First-principles data

compound & symmetry & theory & formation energy [eV per atom] \\
\hline
C6H14F2MoN2O4 & C2/c & r2SCAN+rVV10 & -0.70 \\
BaAgCuBr5 & C2/c & r2SCAN+rVV10 & -1.16 \\
CaLaPuO6 & P-31c & r2SCAN+U & -3.00 \\
Ag1 Ca1 Cl3 & C2/m & r2SCAN+rVV10 & -1.92 \\
Hf1 S17 Th8 & C2/m & DFT-r2SCAN & -2.24 \\
Hg1 Np3 O12 Rb2 & C2/m & DFT-r2SCAN & -2.44 \\
Cu1 Fe1 Rh1 S4 & P4122 & DFT-r2SCAN & -0.52 \\
Bi2 Ca1 Cs2 Sr1 & P-4m2 & r2SCAN+rVV10 & -0.91 \\
Mn4 Ru1 Ta1 & F-43m & DFT-r2SCAN & 0.00 \\
Bi1 Co1 O5 Sn1 & C2/c & r2SCAN+U & -1.44 \\
Pb1 Ra1 Se2 & Pmm2 & r2SCAN+rVV10 & -1.41 \\
Ca2 Cl2 Hg1 O10 Te4 & P-1 & DFT-r2SCAN & -1.58 \\
Fe3 Pt12 Zn1 & P4/mmm & DFT-r2SCAN & -0.32 \\
Ag3GeS4 & Pmn21 & DFT-r2SCAN & -0.23 \\
Bi2 Pb1 Po2 S2 & R-3m & r2SCAN+rVV10 & -0.38 \\
Ag2 Cs1 I3 & Pnma & r2SCAN+rVV10 & -0.79 \\
Al1 Nb1 V1 & Pnma & DFT-r2SCAN & -0.21 \\
Ag1 Au1 Pt2 & P4mm & DFT-r2SCAN & -0.01 \\
Co1 Mn1 Ru1 Zn1 & F-43m & DFT-r2SCAN & -0.02 \\
Au1 In1 Pd1 Zr1 & F-43m & DFT-r2SCAN & -0.65 \\
Tl3UPu3Se8 & R-3m & r2SCAN+rVV10 & -1.41 \\
Ge2 Ir1 Rh1 Y1 & P4/nmm & DFT-r2SCAN & -0.86 \\
Co1 La1 Y2 & Cmcm & DFT-r2SCAN & 0.00 \\
KLiNp2Se4 & Cmcm & r2SCAN+rVV10 & -1.75 \\